Calculated properties

formula & case & theory & remark & ¹⁷O C_Q [MHz] \\
\hline
InGaZnO4 in a low-density amorphous state at 5.53 g/cm³ & O atom (bonded to 1 Ga and 2 Zn; 3.80 Å from the defect) at interstitial H (charge -1; as a hydroxyl; nearest metals In at 2.5 Å, Ga at 2.5 Å, Ga at 2.6 Å, Zn at 2.6 Å and In at 3.1 Å) & HSE06 on r²SCAN geometries & such values missed their lab check; a learned potential made the glass; metals trap two of the electrons, and in HSE06 such forms are almost never as stable as charge +1; includes a lasting rearrangement of the glass & 5.57 \\